Calculated properties

Task: estimate the rev-vdW-DF2 result for SnPt2Sb2Te6 [R3m] (-3% biaxial strain in the (0001) plane).
Answer: lattice constant a 4.038 Å, lattice constant c 63.33 Å, density 8.455 g/cm³, mean distance to the nearest neighbour 2.900 Å, shortest distance from Te to its first shell of neighbours 2.671 Å and longest distance from Te to its first shell of neighbours 3.328 Å

Q: What does PET-MAD-S 1.6+D3(BJ) (machine-learned potential) give for SnGeSSe3 [P3m1]?
A: The shear modulus (Hill average) is 17.51 GPa, the Young's modulus (Hill average) is 45.76 GPa, the elastic constant C11 is 107.6 GPa, the elastic constant C12 is 51.81 GPa, the elastic constant C13 is 13.09 GPa and the elastic constant C33 is 41.41 GPa.